Calculated properties

crystal & method & remark & work of separation per unit area [J/m^2] \\
\hline
I41/amd YSi2(001) on R-3m CdCN2(01-12) & r2SCAN+rVV10 & this method failed a lab check: work of separation & 0.573 \\